- amorphous Al2O3 on an amorphous InGaZnO4 substrate, In atom (bonded to 4 O at 2.08 to 2.16 Å and 1 F at 2.30 Å; bonded to the added F; 0.6 Å into the amorphous Al2O3 from the interface) at an O vacancy with added F (charge +1; 2.3 Å into the amorphous Al2O3 from the interface) in a stack: r2SCAN ΔSCF on HSE06 geometries (remark: atoms' shifts narrowly missed their lab check; one small model of the interface) XPS binding-energy shift of In 3d from the same atom's defect-free value 0.43 eV
- single gas-phase pair of neutral C and Lu atoms, head-on impact, CM-frame energies, lowest electronic state obtained: scalar-relativistic PBE0 (remark: not checked against measurements) r_min at 1 eV 1.460 Å, r_min at 3 eV 1.386 Å, r_min at 10 eV 1.234 Å, r_min at 30 eV 1.046 Å, r_min at 100 eV 0.831 Å, r_min at 300 eV 0.633 Å